DFT results

zinc-blende AlAs [F-43m], -1.2% uniaxial strain along [001] / SCAN / electron band mass 0.32 m0; vs experiment: unstrained AlAs (F-43m): electron mass 0.34 m_e (300 K, density-of-states, per valley)
ordered Sc₀.₂₅Ga₀.₂₅Al₀.₅N [P-42m, tetragonal] / DFT-LDA / electron band mass 0.33 m0
ordered Sn₀.₅Ge₀.₂₅Si₀.₂₅O₂ [Cmmm, orthorhombic] / WC / electron band mass 0.23 m0
ordered Ba₀.₅Ca₀.₅Mg₂P₂ [P2/m, monoclinic] / GGA-PBE / electron band mass 0.37 m0